Formula & System & Theory & Remark & Result \\
\hline
amorphous SiO2 surface bearing 4.1 OH groups per nm² & reaction O-[C3H9Si]* + Ru(EtCp)2 → O-Ru(EtCp)* + [C3H9Si]EtCp (Ru(EtCp)2 = bis(ethylcyclopentadienyl)ruthenium) at a full inhibitor layer of (diethylamino)trimethylsilane (bound by SiMe3(NEt2) + H* → SiC3H9* + C4H11N; 2.8 per nm²), less one molecule per cell,, 1.45 nm² supercell, gas pressure 10 Pa & transition-state theory on rev-vdW-DF2//r2SCAN+rVV10 & not checked against measurements; a higher saddle may lie on the way; from a constrained structure, not a true saddle; one patch of a glass that a learned potential made; the slab has a lower form; with estimated vibrations & log10(r_net / s⁻¹) per site at 150 °C, competing reactions neglected -43.0; log10(r_net / s⁻¹) per site at 250 °C, competing reactions neglected -35.4; log10(r_net / s⁻¹) per site at 350 °C, competing reactions neglected -30.2 \\
bare ruthenium(0001) & reaction Ti(NMe2)4 → C8H23N4Ti* + H* (by C-H scission; Ti(NMe2)4 = tetrakis(dimethylamido)titanium) at a full inhibitor layer of aniline (bound by aniline → C6H6N* + ½ H2; 1.9 per nm²), 1.57 nm² supercell, gas pressure 10 Pa & transition-state theory on optB88-vdW//r2SCAN+rVV10 & not checked against measurements; assumes that the H is carried off; with estimated vibrations & log10(r_net / s⁻¹) per site at 150 °C, competing reactions neglected -2.1; log10(r_net / s⁻¹) per site at 250 °C, competing reactions neglected -3.1; log10(r_net / s⁻¹) per site at 350 °C, competing reactions neglected -3.6 \\
amorphous Al2O3 surface bearing 7.2 OH groups per nm² & reaction O-H* + WCl5 → O-WCl4* + HCl at a full inhibitor layer of aniline (bound by aniline + OH* → C6H6N* + H2O; 4.5 per nm²), 1.11 nm² supercell, gas pressure 10 Pa & transition-state theory on optB88-vdW//r2SCAN+rVV10 & not checked against measurements; from a constrained structure, not a true saddle; one patch of a glass that a learned potential made; the final products' energy is unknown; the slab has a lower form; with estimated vibrations & log10(r_net / s⁻¹) per site at 250 °C, competing reactions neglected -25.1; log10(r_net / s⁻¹) per site at 400 °C, competing reactions neglected -19.6; log10(r_net / s⁻¹) per site at 550 °C, competing reactions neglected -16.1 \\
β-Si3N4(0001) with 6.0 OH and 6.0 NH per nm², carrying the product of Mo(CO)6 → Mo(CO)5* + CO & reaction Mo(CO)5* + H2 → Mo(CO)4(H2)* + CO, 1.50 nm² supercell, gas pressure 10 Pa & transition-state theory on rev-vdW-DF2//r2SCAN+rVV10 & not checked against measurements; the ligand could probably leave far faster unaided; the slab has a lower form & log10(r_net / s⁻¹) per site at 150 °C, competing reactions neglected -8.3; log10(r_net / s⁻¹) per site at 250 °C, competing reactions neglected -5.5; log10(r_net / s⁻¹) per site at 350 °C, competing reactions neglected -3.5; log10(r_net / s⁻¹) per site at 450 °C, competing reactions neglected -2.1 \\
bare tungsten(110) & reaction HfCl4 → HfCl3* + Cl* at a full inhibitor layer of dichlorodimethylsilane (bound by SiMe2Cl2 → SiC2H6* + 2 Cl*; 2.0 per nm²), 1.48 nm² supercell, gas pressure 10 Pa & transition-state theory on optB88-vdW//r2SCAN+rVV10 & not checked against measurements; from a constrained structure, not a true saddle; the inhibitors move aside, over an unknown barrier; the product can fall back, so it assumes a further step that takes 1 s; with estimated vibrations & log10(r_net / s⁻¹) per site at 150 °C, competing reactions neglected -4.8; log10(r_net / s⁻¹) per site at 250 °C, competing reactions neglected -6.5; log10(r_net / s⁻¹) per site at 350 °C, competing reactions neglected -7.7 \\
amorphous HfO2 with 6.7 OH per nm² & reaction iPrOH → OiPr* + H* (by O-H scission; iPrOH = isopropanol), 1.19 nm² cell, gas at 10 Pa & transition-state theory on optB88-vdW//r2SCAN+rVV10 & r2SCAN+rVV10 missed its lab check on sticking probabilities; one patch of a glass that a learned potential made; the product can fall back, so it assumes a further step that takes 1 s; with estimated vibrations & log10(r_net / s⁻¹) per site at 150 °C, competing reactions neglected -1.3; log10(r_net / s⁻¹) per site at 250 °C, competing reactions neglected -2.9; log10(r_net / s⁻¹) per site at 350 °C, competing reactions neglected -4.6; log10(r_net / s⁻¹) per site at 450 °C, competing reactions neglected -5.8 \\
amorphous Ta2O5 surface bearing 4.7 OH groups per nm² & reaction [C4H9S]* + Hf(NMe2)4 → NMe2* + [C4H9S]Hf(NMe2)3 (Hf(NMe2)4 = tetrakis(dimethylamido)hafnium) at a full inhibitor layer of butanethiol (bound by BuSH + OH* → C4H9S* + H2O; 3.1 per nm²), 1.27 nm² supercell, gas pressure 10 Pa & transition-state theory on rev-vdW-DF2//r2SCAN+rVV10 & not checked against measurements; no saddle was found; one patch of a glass that a learned potential made; the adsorbed product is only the whole precursor, with a bridging ligand; the products lie above the transition state; the slab has a lower form; with estimated vibrations & log10(r_net / s⁻¹) per site at 150 °C, competing reactions neglected 3.9; log10(r_net / s⁻¹) per site at 250 °C, competing reactions neglected 3.8; log10(r_net / s⁻¹) per site at 350 °C, competing reactions neglected 3.7 \\